DFT results

* the gas-phase dissociative ionization e⁻ + Ga(EtCp)Me → Ga(EtCp)⁺ + CH3 + 2 e⁻: r2SCAN-D4//ωB97X-D3(BJ) (remark: not checked against measurements) thermodynamic threshold energy at 0 K 8.12 eV
* wurtzite Al0.75Sc0.25N with La on 8.33% of the cation sites, (0001) film at +3% biaxial strain, one quasi-random Al32Sc12La4N48 cell: r2SCAN+rVV10 (remark: not checked against measurements) piezoelectrically stiffened longitudinal sound velocity along the c axis 8.07 km/s
* In₂O₃ with an amorphous structure, O atom (neighbours In at 2.08 Å (which has 5 O), In at 2.28 Å (6 O), In at 2.32 Å (6 O), In at 2.52 Å (6 O)), defect-free, melt-quenched sample 2, broadened by 1 eV, energy scale aligned to the experimental peak of ZnO: LAK with a full core hole on r2SCAN geometries (remark: not checked against measurements; a learned potential made the glass) cross-section at the top of the only O K-edge NEXAFS peak 0.97 Mb
* amorphous InGaZnO4, O atom (neighbours Zn at 1.85 Å (which has 3 O), Ga at 1.92 Å (4 O), Zn at 2.14 Å (4 O), In at 2.41 Å (6 O); 1.92 Å from the defect) at an O vacancy (charge +2; the missing O was bonded to 1 Ga and 2 Zn; nearest metals Zn at 2.0 Å, Zn at 2.0 Å, Ga at 2.6 Å, Ga at 2.9 Å and In at 3.7 Å): LAK ΔSCF on r2SCAN geometries (remark: not checked against measurements; a learned potential made the glass; includes a lasting rearrangement of the glass; without the cell's charged background, about 0.2 eV higher per unit of positive charge) O 1s XPS binding energy shift vs. the mean over O atoms in the defect-free film 0.24 eV
* LaAu (space group Pnma), structure optimized with r2SCAN, axes chosen so that a > c > b: LAK ⟨vF⟩ 3.80 ×10⁵ m/s
* CH₂NH₂* → CH₂NH* + H* on the Si-terminated TaSi₂(101̄2) surface: harmonic transition-state theory on optB88-vdW//rev-vdW-DF2 (remark: the same calculation in rev-vdW-DF2 missed its lab check on barriers; the surface itself rearranges) log10 of the reverse rate constant in s⁻¹ at 300 °C, per site at unit coverages 1.9
* Si(111):H (1 H per top Si), etch step (*Si)3SiCl + H2O(g) → (*Si)2SiCl(OH) + *SiH (H2O breaking the Si-Si back bond), simulation cell of 1.15 nm²: HSE06-D3(BJ)//r2SCAN+rVV10 (remark: r2SCAN+rVV10 missed its lab check on barriers) energy barrier from the adsorbed reactants to the transition state 2.13 eV, TS energy relative to isolated reactants 1.97 eV, reverse activation energy 1.75 eV
* sphalerite zinc selenide, Ge_Zn defect: DFT (r2SCAN) QTAIM charge of the Ge atom with the defect in the +2 charge state 1.07 e, QTAIM charge of the Ge atom with the defect in the +1 charge state 0.84 e, QTAIM charge of the Ge atom with the defect in the 0 charge state 0.73 e
* a free-standing (-111) film of 5 cation layers cut from monoclinic (P21/c) HfO2, with 4 × (O replaced by NH) on each face per 44 Å² cell: r2SCAN+rVV10 (remark: the same calculation in HSE06 missed its lab check; sensitive to the arrangement of H; the k-mesh can miss a band edge) bulk-referenced ionization potential (average of the two surfaces) 5.38 eV
* 3C-SiC (space group F-43m), Cr on Si's site, in the growth that favours it most, with chemical potentials relative to the elements of -0.01 eV for Cr and -0.59 eV for Si: r2SCAN with HSE06 band edges (remark: not checked against measurements) ΔEf(q = +2) with the Fermi energy at the VBM 1.05 eV, ΔEf(q = +1) with the Fermi energy at the VBM 1.20 eV, ΔEf(q = 0) with the Fermi energy at the VBM 1.78 eV, ΔEf(q = -1) with the Fermi energy at the VBM 4.46 eV, energy of defect formation with the Fermi level at the gap centre 1.78 eV
* Σ73 (981)[-111] symmetric tilt grain boundary in bcc Mo: DFT (PBEsol) (remark: the same calculation in r2SCAN missed its lab check) GB energy 1.465 J/m^2
* gas-phase ion-pair formation e⁻ + GaMe2(SiCl3) → GaMe(SiCl3)⁺ + CH3⁻ + e⁻: B2GP-PLYP-D3(BJ)//ωB97X-D3(BJ) (remark: not checked against measurements) thermodynamic threshold energy at 0 K 9.56 eV
* gaseous FeI(CO)2, name: dicarbonyliodoiron: ωB97M-V without VV10//ωB97X-D3(BJ) (remark: not checked against measurements) mean electronic polarisability at zero frequency 15.1 Å³
* tetragonal (P42/nmc) Hf0.5Zr0.5O2 with C on 3.12% of the cation sites, stress-free, one quasi-random Zr16Hf15CO64 cell: DFT (r2SCAN) (remark: the same calculation in r2SCAN+rVV10 missed its lab check; the tetragonal cell is distorted, and is tetragonal only on average) energy difference from the polar Pca2_1 phase, E − E(Pca2_1) 38.4 meV per formula unit
* amorphous SiO₂ with 4.1 OH per 100 Å² of surface, reaction [C2H3O2]* + Hf(OtBu)4 → OtBu* + [C2H3O2]Hf(OtBu)3 (Hf(OtBu)4 = tetrakis(tert-butoxo)hafnium) at a full inhibitor layer of acetic acid (bound by AcOH + OH* → C2H3O2* + H2O; 3.4 per nm²), less one molecule per cell,, at a gas pressure of 10 Pa, in a 1.45 nm² simulation cell: transition-state theory on ωB97M-V//r2SCAN+rVV10 (remark: not checked against measurements; one patch of a glass that a learned potential made; the slab has a lower form; with estimated vibrations) log10(net TOF / s⁻¹) at 150 °C, without competing reactions -0.8, log10(net TOF / s⁻¹) at 250 °C, without competing reactions -1.8, log10(net TOF / s⁻¹) at 350 °C, without competing reactions -2.5
* HfZrO₄ (HZO) (space group Pc), v_O–C_O center, chemically ordered alloy, most stable configuration at every charge state: DFT (r2SCAN) (remark: not checked against measurements) relaxation volume in charge state -2 with the Fermi level at the valence band maximum 6.0 Å³, ΔV_rel (q = -2, EF = EC) 1.8 Å³, rate of change of the formation energy with equibiaxial tensile strain in (001), charge -2, Fermi level at the top of the valence band -134 meV/%, ∂E_form/∂ε for [100] uniaxial loading with free lateral relaxation, tensile strain positive, charge -2, Fermi energy at the VBM 12 meV/%
* reaction Mo((CH3)3CN)2(N(CH3)2)* → Mo((CH3)3CN)(N(CH3)2)* + (CH3)3CN* on Si-terminated tetragonal MoSi2(112): harmonic transition-state theory on rev-vdW-DF2 (remark: this method missed its lab check on barriers; a lower path, on which other bonds change too, may exist) log10(kf/s⁻¹) at 200 °C 2.1, log10(kf/s⁻¹) at 300 °C 4.1, log10(kf/s⁻¹) at 400 °C 5.5, log10 of the reverse rate constant in s⁻¹ at 300 °C, per site at unit coverages -4.9
* the reaction H2* + Cl* → HCl* + H* on Si-terminated C54-TiSi2(111): RPBE//rev-vdW-DF2 (remark: DFT didn't follow the whole path) Ea relative to separately adsorbed reactants 0.95 eV
* unimolecular decomposition NbI₅⁻ → I + NbI₄⁻ in vacuum: ωB97M-V//ωB97X-D3(BJ) (remark: not checked against measurements; far from the other functionals) ΔE_diss(0 K) 1.69 eV
* amorphous In-Ga-Zn oxide (In:Ga:Zn = 1:1:4), O atom (bonded to 1 In and 3 Zn; 3.13 Å from the defect) at an O vacancy holding one H (charge +1; as H on metal; the missing O was bonded to 1 In, 1 Ga and 2 Zn; nearest metals Ga at 1.9 Å, Zn at 2.0 Å, In at 2.5 Å, Zn at 2.6 Å and Zn at 3.3 Å): LAK on r2SCAN geometries (remark: such values missed their lab check; a learned potential made the glass; the sign means little, as η is near 1) NQCC C_Q for ¹⁷O 2.97 MHz
* hexafluorobutadiene adsorbed on Ir(111), with a quarter layer of O in fcc hollows (2×2), coverage 0.98 per nm², intact: r2SCAN+rVV10 (remark: at best metastable, as a reacted form is lower in r2SCAN+rVV10; a bond of the surface opens) net Bader charge of the adsorbate 0.26 e, work function change upon adsorption 0.47 eV
* o-phase Hf₀.₅Zr₀.₅O₂ MIM stack (TiN(111) electrodes, O excess of 5.6 atoms nm⁻²), O atom (bonded to 2 Hf at 2.14 to 2.29 Å and 3 Ti at 2.17 to 2.47 Å; 1.5 Å outside the electrode's outer plane that the polarization points towards) in a stack: LAK ΔSCF on r2SCAN geometries (remark: atoms' shifts narrowly missed their lab check; one small model of the interface; the oxide has a head-to-head domain wall; the oxide's binding energies are probably too high) BE(O 1s) from the Fermi level after calibration against a single measured line 531.81 eV
* wurtzite GaN with 16.7% Zn and 16.7% Zr on the cation sublattice, cell and ions relaxed to zero stress, one Ga₃₂Zn₈Zr₈N₄₈ SQS cell, single ferroelectric domain: r2SCAN+rVV10 (remark: not checked against measurements) e33 piezoelectric coefficient 1.78 C/m2, e31 piezoelectric coefficient -0.53 C/m2, e15 piezoelectric coefficient -0.29 C/m2, piezoelectric stress constant e31,f of a clamped thin film -1.30 C/m2
* the gas-phase dissociation MgEtCl → MgCl + C2H5: CCSD(T)//ωB97X-D3(BJ) (remark: not checked against measurements) bond dissociation energy at 0 K 2.45 eV
* reaction (Cp)* → CHCHCHCHCH* on Rh(111) precovered with 9.9 O per nm², in-plane cell area 1.01 nm²: rev-vdW-DF2 (remark: not checked against measurements; the layer rearranges into a higher form than its reference, and a lower one may exist; the search may have missed a lower arrangement of the layer) energy of reaction with all species adsorbed separately 1.46 eV
* Ni2NbAl (space group Fm-3m), r2SCAN structure: hybrid DFT (HSE06) (remark: the lattice has imaginary phonons at 295 K in one or more functionals) resistivity–mean free path product, constant-λ approximation 13.7 ×10⁻¹⁶ Ω m²
* clean Cu(111) surface, one impact of a neutral 25 eV H atom, incident along the normal, on a line that passes 0.71 Å from Cu at the top and 1.90 Å from Cu at the top, slab at 0 K, at the moment of the greatest force on the projectile: DFT (r2SCAN) (remark: not checked against measurements; one trajectory, not a mean; leaves out the loss to the electrons, which may be larger) P.E. w.r.t. the resting slab and a non-interacting projectile 10.06 eV
* β-Si₃N₄(0001) with NH₂ and NH coverages of 6.0 and 6.0 nm⁻², band of the bend of NH bonded to two Si (the lower in wavenumber of 2 such; one mode per cell) at the reacting site before the step N-H* + Hf(NMe2)4 → N-Hf(NMe2)3* + HNMe2, in-plane cell area of 1.5 nm²: DFT (PBEsol) (remark: not checked against measurements; rough, from few k-points) per-cell infrared absorption intensity summed over x and y in the surface plane 130 km/mol
* dissociative attachment of a free electron to CF₂ClI (gas phase, products CFClI⁻ and F): ωB97M-V//ωB97X-D3(BJ) (remark: not checked against measurements) thermodynamic threshold energy at 0 K 2.55 eV
* vacancy-compensated Ca-doped Hf₀.₅Zr₀.₅O₂ (monoclinic, P21/c) with 3.12% Ca on cation sites and 1.56% vacancies on O sites, polar-phase (001) in-plane lattice, ε∥ = +2%, this phase in its lowest-energy epitaxial orientation, single quasirandom Zr₁₆Hf₁₅CaO₆₃ supercell: r2SCAN+rVV10 mass density 7.693 g cm⁻³, effective polar-mode frequency 346 cm⁻¹
* amorphous multicomponent oxide with In, Ga and Zn cations in a mole ratio of 1:3:2, O atom (bonded to 1 In, 1 Ga and 2 Zn at 1.84 to 2.19 Å), pristine, quenched model 2: HSE06 on r2SCAN geometries (remark: such values missed their lab check; a learned potential made the glass) NQCC C_Q for ¹⁷O -2.86 MHz
* gas-phase reaction Ir(EtCp)(CO)2 + H2 → IrH(CO)2 + EtCpH: PBE0-D3(BJ) (remark: not checked against measurements) heat of reaction at 298 K (ΔH, negative if exothermic) 206.2 kJ mol⁻¹, reaction entropy change at 298 K, 1 bar 73 J/(mol K)